DFT results

- Sm3RuGa3 [Cmcm]: r²SCAN+rVV10 mass density 8.18 g/cm^3, energy above the lowest-energy combination of other phases 67 meV per atom, electronic density of states at the Fermi level N(EF) 0.49 per eV per atom
- Hg₂Cd₂ZnTe₅ [I4̄m2]: HSE06 hybrid DFT calculated band gap 0.8 eV
- TbSnGe(021) slab [Cmcm]: r2SCAN meta-GGA surface energy σ 0.9 J/m2
- K2GeTe3O12 [R-3m]: r2SCAN meta-GGA mass density 4.86 g/cm^3, energy above the lowest-energy combination of other phases -63 meV per atom, cohesive energy (E_coh) 4.00 eV atom⁻¹
- MnCo₈ [I4/mmm]: r2SCAN meta-GGA mass density 8.71 g/cm^3, energy above the lowest-energy combination of other phases 44 meV per atom, cohesive energy (E_coh) 4.57 eV atom⁻¹, electronic density of states at the Fermi level N(EF) 0.59 per eV per atom
- Ca₃PdV₁₂O₃₂ [P1̄]: HSE06 hybrid DFT ΔEf -2.5 eV atom⁻¹
- Sc₃SbO [Pm3̄m]: r²SCAN+rVV10 ΔEf -1.6 eV atom⁻¹
- Y₂Sc₂Ge₂O [I4/mmm]: r2SCAN meta-GGA net magnetic moment μ 0.2 Bohr magnetons per atom
- Ca₅Bi₃O [I4/mcm]: r²SCAN+rVV10 equilibrium crystal shape (ECS) elongation 1.07, equilibrium crystal shape (ECS) flatness 1, relative area of the most exposed facet family in the Wulff construction 24 %, weighted surface energy of the Wulff shape 0.75 J/m2, formation energy at a particle size of 5 nm -1.390 eV atom⁻¹, Wulff shape sphericity Ψ 0.96
- fcc Cu: r2SCAN meta-GGA bulk modulus K 164 GPa; vs experimental value: bulk modulus 142 GPa (0 K)
- Mg₂GeSiN₄ [Pc]: HSE06 hybrid DFT electron complexity factor (HSE06) 1, HSE06 electron effective mass along the lightest direction 0.31 m₀, me* (HSE06, heaviest direction) 0.32 m₀, minimum same-k energy spacing from the lowest conduction band to the next near the conduction band minimum in HSE06 1.75 eV, assured Fermi surface complexity factor for electrons from HSE06 1, assured DOS mass md* for electrons from HSE06 0.31 m₀
- wurtzite GaN, Fe_Ga: the study of a defect (r²SCAN, against HSE06's band edges) E_form (mid-gap Fermi level, growth conditions favoring the defect) 1.39 eV
- B2 AgCd: r2SCAN meta-GGA shear modulus μ 19 GPa, E 54 GPa
- LiVSi₂O₆ clinopyroxene [C2/c], v_O⁰: r²SCAN+U vacancy-induced change in total magnetic moment 0.00 Bohr magnetons
- Sn₄TeSe₃ [Pm]: r²SCAN+rVV10 volume per atom 29 Å3/atom
- Sr₂Pb(AsO₄)₂(0001) slab [R3̄m]: r2SCAN meta-GGA surface energy σ 0.7 J/m2